Computed values

Bi₂Si₂O₇ (C2/m, no. 12), pressurized to 3 GPa; optB88-vdW; calculated direct gap Eg,dir 2.353 eV
argutite (GeO₂), (110) plane strained biaxially by +1%; PBE0; calculated direct gap Eg,dir 4.135 eV [experiment: unstrained GeO2 (rutile, P42/mnm): band gap = 4.68 eV]
RbAu₃Te₂ (P-3m1, no. 164); DD-RSH-CAM; calculated direct gap Eg,dir 3.402 eV
3R-LaCuO₂, (0001) plane strained biaxially by +2.4%; DD-r²SCANH; calculated direct gap Eg,dir 4.689 eV
Al₂B₃N₅ (Imm2, no. 44), +2% biaxial strain parallel to (001), zero out-of-plane strain; PBEsol+D3(BJ); calculated direct gap Eg,dir 3.059 eV
Ba₃NiO₄ (I4/mmm, no. 139), lattice fixed to that of Ba₃PtO₄; GW (G0W0 from r²SCAN); calculated direct gap Eg,dir 2.737 eV
Cs₃NaMoWO₈ (P3m1, no. 156), (0001) plane strained biaxially by -1%; RS-DDH; calculated direct gap Eg,dir 7.921 eV
KNaO (P4/nmm); DD-RSH-CAM; calculated direct gap Eg,dir 5.472 eV
Al₃BP₄ (Amm2, no. 38); DFT-LDA; calculated direct gap Eg,dir 0.982 eV
In₆P₂AsSb₃ (P3m1, no. 156); HISS; calculated direct gap Eg,dir 0.272 eV
Rb₂LiIrBr₆ (P-3m1, no. 164); HSE06 hybrid DFT; calculated direct gap Eg,dir 3.186 eV; VRH shear modulus G 4.15 GPa; isotropic Young's modulus in the Voigt–Reuss–Hill (VRH) scheme 10.96 GPa; c11 22.67 GPa; c12 7.11 GPa; c13 2.30 GPa
ZrOSe (P4/nmm, no. 129); DFT-LDA; calculated direct gap Eg,dir 0.590 eV
NaO₂Cl (C2/c, no. 15); AK13; calculated direct gap Eg,dir 3.549 eV
C₅H₃ClN₂O₂ (P1, no. 1); HSE06+D3(BJ); calculated direct gap Eg,dir 4.028 eV
CdMg3S2Te2 (Pm); HSE06 hybrid DFT; calculated direct gap Eg,dir 1.865 eV
Mg₄SSe₂Te (P-4m2, no. 115); HSE06 hybrid DFT; calculated direct gap Eg,dir 3.020 eV